AlTiO3 in R32; r2SCAN (remark: the crystal is unstable); energy release (−ΔE) for reaction with water ice 2.65 eV per molecule
L10 GaTi; PBEsol with the coupling to phonons; Sommerfeld coefficient 4.29 mJ/(mol K²)
O4SrZn3 in P63mc; r2SCAN; ΔE_f -1.90 eV atom⁻¹
AgS2Sc in R-3m; r2SCAN; net spin moment 0.00 Bohr magnetons per atom
BaRh2P2 in I4/mmm; r2SCAN; e-ph-limited resistivity at 300 K, minimised over current direction 32.30 μΩ·cm; ratio of the largest to the smallest principal resistivity 1.50; electrical resistivity due to phonon scattering at 77 K, calculated with Ziman's formula and the r2SCAN functional 5.34 μΩ·cm; r2SCAN phonon-limited TCR at 300 K 0.374 % per K; r2SCAN Drude scattering time τ at 300 K 7.4 fs; r2SCAN plasma frequency 4.25 eV
Be2GeO4 in I-42d; HSE06; net spin moment 0.00 Bohr magnetons per atom
RhSi3Th in I4mm; PBEsol, quasi-harmonic to first order; mean linear thermal expansivity at 300 K calculated with the PBEsol functional 8.0 ppm/K; average linear thermal expansion coefficient from 300 to 1000 K calculated with PBEsol 8.6 ppm/K; average Grüneisen parameter at 300 K (PBEsol) 1.59; PBEsol thermal pressure coefficient at 300 K 3.44 MPa/K
IrRhS3 in R-3; r2SCAN; ΔE_f -0.57 eV atom⁻¹